Simulation summary

r²SCAN run on Sr3Cu2O4Cl2 in I4/mmm, no. 139 finished: electron density-of-states effective mass = 2.9 m₀, effective conduction band density of states (300 K) = 1.2e+20 per cm³, E(next same-spin CB) − E(lowest CB) = 0.00 eV, effective mass of holes = 0.52 m₀, m*_DOS,h = 2.9 m₀, 300 K effective density of valence-band states N_V = 1.3e+20 per cm³
r²SCAN run on CaMg2Cu9 in P63/mmc, no. 194 finished: plasma energy = 5.15 eV, RMS Fermi velocity = 6.61 ×10⁵ m/s, λ × ρ_0 = 13.1 ×10⁻¹⁶ Ω m², lowest plasma frequency ω_p = 4.47 eV, max. plasma freq. = 6.28 eV, best-axis ρλ = 9.71 ×10⁻¹⁶ Ω m²
r²SCAN+rVV10 run on Cs2Ge3Cl8 in C2/m, no. 12 finished: electron density-of-states effective mass = 3.8 m₀, effective conduction band density of states (300 K) = 1.9e+20 per cm³, ΔE to next CB = 0.32 eV, effective mass of holes = 5.4 m₀, m*_DOS,h = 9.0 m₀, 300 K effective density of valence-band states N_V = 6.7e+20 per cm³
r²SCAN+rVV10 run on Cs2PrSmS4 in P2/m, no. 10 (remark: 4f levels left out) finished: E_hull = 5 meV/atom, mass per unit volume = 4.64 g cm⁻³
r²SCAN+U run on ordered spinel Li2NiGe3O8 finished: 300 K effective density of valence-band states N_V = 2.3e+21 per cm³, ΔE to next VB (same spin) = 0.00 eV, absolute VBM↑–VBM↓ separation = 0.76 eV
r²SCAN+U run on CuMg5Ni2O8 in P4/mmm, no. 123 finished: d(log moment)/d(log volume) = 0.12, inverse volume compressibility = 182 GPa
r²SCAN shifted to the HSE06 gap run on K2Dy4Cu4Se9 in C2/m (remark: 4f levels left out) finished: calculated absorption edge offset above E_g = 1.04 eV, direct optical absorption onset E_onset at 10 μm⁻¹ = 2.99 eV, absorption coefficient at 589 nm from direct transitions = 0.58 per μm, maximum theoretical PV efficiency for a 0.5-micrometer-thick absorber (direct absorption only) = 10.9 %
r²SCAN run on Nb2N in Pnnm, no. 58 finished: PDOS(E_F) of niobium 4d orbitals per eV per atom of Nb = 0.60, PDOS(E_F) of nitrogen 2p orbitals per eV per atom of N = 0.082
r²SCAN run on YPt5Ge2 in Immm, no. 71 finished: σ_abs/V for a small spherical nanoparticle in water at λ = 400–700 nm = 16 μm²/μm³, σ_abs/V for a small spherical nanoparticle in water at λ = 700–1350 nm = 4.6 μm²/μm³
r²SCAN run on Fe2Rh in P4/mmm, no. 123 finished: σ_abs/V for a small spherical nanoparticle in water at λ = 400–700 nm = 10 μm²/μm³, σ_abs/V for a small spherical nanoparticle in water at λ = 700–1350 nm = 5.1 μm²/μm³
r²SCAN+rVV10 run on K2UZr2Te6 in C2/m finished: V/N = 35.1 Å³ per atom
r²SCAN+U run on La2CoSnO6 in C2/m, no. 12 finished: ΔE to next VB (same spin) = 0.02 eV
r²SCAN run on WPd12 in Im-3, no. 204 finished: density of electronic states at ε_F = 0.76 per eV per atom
r²SCAN run on Ba2PrSbO6 in Fm-3m, no. 225 finished: G-modulus = 64.7 GPa, tensile modulus = 167 GPa, ν = 0.29, mass per unit volume = 6.52 g cm⁻³, inverse volume compressibility = 135 GPa, universal anisotropic index = 0.84 [expt.: density = 6.676 g/cm³]
r²SCAN run on Sr6RhAg in P-31c, no. 163 finished: shortest Sr–Rh distance = 2.95 angstrom, shortest Sr–Ag distance = 3.20 angstrom
r²SCAN run on BaCaCuO3 in C2/m, no. 12 finished: formation energy = -2.28 eV atom⁻¹